First-principles data

## GaAl<sub>5</sub>PAs<sub>5</sub> (space group #25), point defect Si<sub>P</sub>, 1 out of 4
r2SCAN results
a: 4.001 Å
lattice constant b: 3.982 Å
length of lattice vector c: 16.99 Å
⟨d⟩ from the doped site to its 4 NNs: 2.427 Å
ΔV/V (per-atom volumes): 0.511 %

## MnFe2Si (space group Fm-3m), Li substituting for Si, 1 in 8
PBEsol results
a: 5.514 Å
⟨d⟩ from the doped site to its 8 NNs: 2.432 Å
ΔV/V (per-atom volumes): -0.344 %

## ZrW<sub>2</sub>O<sub>8</sub> (space group #31), point defect Se<sub>O</sub> (site 4 of 6), 1 out of 32
HSE06 results
a: 5.928 Å
lattice constant b: 7.337 Å
length of lattice vector c: 9.182 Å
average distance from the dopant site to its nearest neighbor: 2.271 Å
ΔV/V (per-atom volumes): 0.386 %

## CaScSe2 (space group P4/mmm), Hf substituting for Ca, 1 in 8
r2SCAN results
a: 4.003 Å
length of lattice vector c: 5.634 Å
⟨d⟩ from the doped site to its 6 NNs: 2.746 Å
ΔV/V (per-atom volumes): -1.286 %

## BiSbTe<sub>3</sub> (space group #31), point defect Zr<sub>Bi</sub> (6-fold site), 1 out of 8
r2SCAN+D3(BJ) results
a: 4.333 Å
lattice constant b: 12.74 Å
length of lattice vector c: 12.15 Å
⟨d⟩ from the doped site to its 6 NNs: 3.005 Å
ΔV/V (per-atom volumes): -2.187 %

## Sr2Au3CuGa4 (space group C222)
r2SCAN results
a: 6.242 Å
lattice constant b: 6.278 Å
length of lattice vector c: 10.61 Å

## Cr<sub>2</sub>HfZrN<sub>4</sub> (space group #160), point defect C<sub>N</sub> (site 4 of 8), x_C = 12.5%
PBEsol results
a: 3.121 Å
length of lattice vector c: 57.10 Å
⟨d⟩ from the doped site to its 6 NNs: 2.073 Å
ΔV/V (per-atom volumes): 0.106 %

## B1 CdO, point defect Lu<sub>Cd</sub>, 1 out of 16
r2SCAN results
a: 4.740 Å
⟨d⟩ from the doped site to its 6 NNs: 2.269 Å
ΔV/V (per-atom volumes): 0.994 %

## PtBr<sub>2</sub>I<sub>2</sub> (space group #2)
rVV10 results
a: 6.888 Å
lattice constant b: 7.094 Å
length of lattice vector c: 7.117 Å

## Ta2WMoCo8 (space group P3m1), Nb substituting for Ta (next to 12 Co, 3 Ta and 1 W), 1 in 6
r2SCAN results
a: 4.738 Å
length of lattice vector c: 7.760 Å
⟨d⟩ from the doped site to its 16 NNs: 2.827 Å
ΔV/V (per-atom volumes): 0.093 %

## hcp Y (space group #194), point defect Sc<sub>Y</sub>, 1 out of 36
r2SCAN results
a: 3.675 Å
length of lattice vector c: 5.674 Å
⟨d⟩ from the doped site to its 12 NNs: 3.571 Å
ΔV/V (per-atom volumes): -0.758 %

## YSc<sub>2</sub>InN (space group #10), point defect Ti<sub>Sc</sub>, 1 out of 12
r2SCAN results
a: 4.502 Å
lattice constant b: 4.463 Å
length of lattice vector c: 4.747 Å
⟨d⟩ from the doped site to its 2 NNs: 2.182 Å
ΔV/V (per-atom volumes): -0.941 %

## ZnSnGe<sub>2</sub>O<sub>7</sub> (space group #5)
HSE06 results
a: 6.667 Å
lattice constant b: 8.507 Å
length of lattice vector c: 4.923 Å

## awaruite (Ni<sub>3</sub>Fe), point defect Bi<sub>Ni</sub>, 1 out of 24
PBEsol results
a: 3.534 Å
⟨d⟩ from the doped site to its 12 NNs: 2.616 Å
ΔV/V (per-atom volumes): 4.045 %

## Ca<sub>3</sub>SiO (space group #74), point defect Bi<sub>Si</sub>, 1 out of 8
r2SCAN results
a: 6.661 Å
lattice constant b: 9.414 Å
length of lattice vector c: 6.672 Å
⟨d⟩ from the doped site to its 12 NNs: 3.416 Å
ΔV/V (per-atom volumes): 0.849 %

## Ti<sub>2</sub>Al<sub>3</sub> (space group #83), point defect Ge<sub>Al</sub> (next to 6 Al and 6 Ti), 1 out of 24
r2SCAN results
a: 6.286 Å
length of lattice vector c: 4.014 Å
⟨d⟩ from the doped site to its 12 NNs: 2.825 Å
ΔV/V (per-atom volumes): -0.220 %

## FeSi<sub>4</sub>As<sub>4</sub> (space group #1)
HSE06 results
a: 5.056 Å
lattice constant b: 5.761 Å
length of lattice vector c: 6.285 Å
ρ: 4.856 g/cc
nearest-neighbor distance averaged over all atoms: 2.302 Å
mean separation ⟨d⟩ between arsenic and its 4 closest neighbors: 2.399 Å

## Sc<sub>5</sub>Sn<sub>3</sub> (space group #193), point defect Ge<sub>Sn</sub>, x_Ge = 16.7%
r2SCAN results
a: 8.345 Å
length of lattice vector c: 6.067 Å
⟨d⟩ from the doped site to its 11 NNs: 3.079 Å
ΔV/V (per-atom volumes): -2.303 %

## TiHfTaSe6 (space group P3m1)
r2SCAN+D3(BJ) results
a: 3.595 Å
length of lattice vector c: 18.47 Å

## AuCu4 (space group C2/m)
r2SCAN results
a: 8.317 Å
lattice constant b: 3.683 Å
length of lattice vector c: 5.881 Å

## PbZrF<sub>6</sub> (space group #225)
r2SCAN results
a: 8.943 Å
ρ: 3.830 g/cc
nearest-neighbor distance averaged over all atoms: 2.073 Å
mean separation ⟨d⟩ between lead and its 6 closest neighbors: 2.453 Å
measured: PbZrF6 (Cmme): density = 5.9 g/cm³

## YNbN<sub>2</sub>O (space group #26)
HSE06 results
a: 3.625 Å
lattice constant b: 6.151 Å
length of lattice vector c: 5.789 Å
ρ: 5.810 g/cc
nearest-neighbor distance averaged over all atoms: 2.013 Å
shortest interatomic distance d<sub>min</sub>: 1.877 Å

## Tl<sub>4</sub>ZrTe<sub>4</sub> (space group #12)
r2SCAN results
a: 15.06 Å
lattice constant b: 4.363 Å
length of lattice vector c: 11.22 Å

## TiNbSi2As2 (space group P4mm)
r2SCAN results
a: 3.482 Å
length of lattice vector c: 7.882 Å